Compound, Case, Theory, Remark, Energy relative to the wurtzite phase [meV per formula unit]
rock-salt ZnO with 4.17% Si substitution and 4.17% compensating cation vacancies (both per cation site), "cell and ions relaxed to zero stress, single Zn₄₄Si₂O₄₈ SQS cell", r2SCAN, the same calculation in r2SCAN+rVV10 missed its lab check, 165.3
zinc blende AlN with Be on 4.17% of the cation sites and Ti on 4.17% of the cation sites, "stress-free, one quasi-random Al44Be2Ti2N48 cell", r²SCAN+rVV10, not checked against measurements, 57.6
rock salt ZnO with Se on 8.33% of the anion sites, "stress-free, Zn48O44Se4 cell", LDA, the same calculation in r2SCAN+rVV10 missed its lab check, 287.7
"cubic rocksalt (B1) GaN with magnesium and tin substituting 25% and 25% of the cations, respectively", "cell and ions relaxed to zero stress, single Ga₂₄Mg₁₂Sn₁₂N₄₈ SQS cell", r²SCAN+rVV10, this method missed its lab check, 392.3
"In/Gd co-doped zinc-blende AlN (12.5% In and 12.5% Gd, as fractions of cation sites)", "cell and ions relaxed to zero stress, single Al₃₆In₆Gd₆N₄₈ SQS cell", r2SCAN, not checked against measurements, 54.7
"layered hexagonal phase of Al₀.₇₅Sc₀.₂₅N containing calcium at 4.17% and silicon at 4.17% of the cation sites, constrained to stay flat", "cell and ions relaxed to zero stress, single Al₃₂Sc₁₂Si₂Ca₂N₄₈ SQS cell", r2SCAN, not checked against measurements, 143.7
"layered hexagonal phase of AlN containing lithium at 12.5% and hafnium at 25% of the cation sites, constrained to stay flat", "cell and ions relaxed to zero stress, single Al₃₀Hf₁₂Li₆N₄₈ SQS cell", LDA, not checked against measurements, 3.1
"layered hexagonal phase of Al₀.₇₅Sc₀.₂₅N containing calcium at 8.33% and titanium at 8.33% of the cation sites, constrained to stay flat", "cell and ions relaxed to zero stress, single Al₂₈Sc₁₂Ti₄Ca₄N₄₈ SQS cell", PBEsol, not checked against measurements, 46.5